Simulation summary

Task: estimate the HSE06, on the structure from r²SCAN+U, of the electrons alone, at long wavelengths result for SrMn(CO3)2 [P-1].
Answer: index of refraction 1.659 and birefringence 0.190

Task: estimate the DFT-r2SCAN result for the (100) surface plane of Sc2InS4 [C2/m].
Answer: surface formation energy 0.46 J/m²

Q: What does DFT-r2SCAN give for MgCuSn [P-6m2]?
A: The middle principal plasma frequency normalised by the highest is 1, the solar absorptivity of a planar surface is 39 %, the visible light transmittance of a film 10 nm thick is 14 %, the Q_LSP (−ε′/ε″) at 633 nm is 0.00, the reflectance at 633 nm is 63 % and the reflectance difference between polarizations at 633 nm is 25 points.

Q: What does DFT-r2SCAN give for Ru5Os4Ga3Al3Si9 [P-1]?
A: The D_calc is 8.88 g/cm3 and the E_coh is 5.78 eV atom⁻¹.

Q: What does r²SCAN+rVV10 give for Sr3LaBi3 [R3c]?
A: The E_f is -1.21 eV atom⁻¹.

Q: What does DFT-HSE06 give for Ag3TaTe4 [P-43m]?
A: The calculated E_gap is 1.94 eV.

Task: estimate the r²SCAN+U result for Mg4VO5 [P-3m1] (temperature: 300).
Answer: 4-phonon to total scattering rate ratio τ_4ph⁻¹/τ_tot⁻¹ for heat-carrying modes (phonon BTE, r2SCAN+U, 300 K) 11.5 %, phonon mean free path at 50% cumulative lattice thermal conductivity at 300 K (BTE, r2SCAN+U) 25.7 nm and gain in phonon thermal conductivity at 300 K with a single isotope per element (r2SCAN with a Hubbard U) 9.6 %

Task: estimate the strained cells' stresses (r²SCAN+rVV10) result for Sr4Sb2Se [I-42d] (temperature: 300, bands: hse06, carriers: electrons, doping: 19).
Answer: longitudinal elastic modulus (AMSET input) 65 GPa

Q: What does DFT-r2SCAN give for the (110) surface of Ca3YO4 [Pm-3m]?
A: The vacuum work function is 2.48 eV.

Q: What does DFT-HSE06 give for ThTeSe2 [P21/m]?
A: The calculated direct band gap is 1.12 eV and the calculated fundamental gap including spin–orbit effects is 0.97 eV.

Q: What does DFT-r2SCAN give for Zr2TiN [Immm]?
A: The London magnetic penetration depth of the defect-free crystal (r2SCAN plus any SOC correction) is 65 nm, the ξ_clean (r²SCAN, incl. spin-orbit coupling correction, if any) is 2357 nm, the λ⟨ω²⟩ is 260 meV² and the ω_log (r2SCAN, with any SOC correction) is 20.5 meV.

Task: estimate the r²SCAN+DMFT at 600 K with a fixed double counting, paramagnetic, with an assumed rate for phonons result for Fe4AsTe3 [P-43m] (double counting: fixed, bands: r2scan, kelvin: 600).
Answer: ρ(T = 600 K) calculated within DMFT 282 μΩ·cm and Seebeck coefficient S of the paramagnetic phase at T = 600 K from DMFT -7 uV/K

Task: estimate the DFT-r2SCAN result for NdScCr2B8 [Amm2] (remark: 4f levels left out).
Answer: calculated E_gap 0.00 eV

Task: estimate the r²SCAN+rVV10 result for GeTeCl2 [P21/m].
Answer: lowest of the three principal plasma energies 0.01 eV, middle principal plasma frequency normalised by the highest 0.93, solar absorptivity of a planar surface 68 %, visible light transmittance of a film 200 nm thick 0.00 %, Q_LSP (−ε′/ε″) at 555 nm 0.00 and reflectance at 555 nm 34 %

Task: estimate the DFT-PBEsol result for Li5SnGe [R3m].
Answer: total magnetic moment per atom 0.00 μB/atom

Task: estimate the r²SCAN+U+rVV10 result for VWCl6 [P-31m].
Answer: shear modulus 7 GPa and E-modulus 19 GPa

Q: What does r²SCAN+U give for Cu2ZnTi2Ta2O12 [Pnn2]?
A: The maximum on-site magnetic moment is 0.69 μ_B, the μ_0M is 0.00 T and the min(E_non-FM) − E_FM is -4 meV per magnetic atom.

Task: estimate the DFT-r2SCAN result for the (011) surface plane of monoclinic WO2.
Answer: surface formation energy 3.03 J/m²

Q: What does DFT-r2SCAN give for HoTaB4 [P6/mmm]?
A: The atomic volume is 10.2 Å³/atom.

Task: estimate the strained cells' stresses (r²SCAN) result for Ba3Al2Sb4 [C2/c] (temperature: 900, bands: hse06, carriers: holes, doping: 19).
Answer: longitudinal elastic modulus (AMSET input) 54 GPa

Q: What does DFT-PBEsol give for NbP2 [C2/m]?
A: The shear modulus is 110 GPa and the E-modulus is 271 GPa.

Q: What does DFT-HSE06 give for CsLiGa2Se2Cl4 [P1]?
A: The atomic volume is 29.9 Å³/atom.

Q: What does DFT-r2SCAN give for Sc4Nb5C4N5 [P63mc]?
A: The E_f is -1.39 eV atom⁻¹.

Q: What does DFT-r2SCAN give for the (011) surface plane of Sc2O3 [Amm2]?
A: The surface formation energy is 0.94 J/m².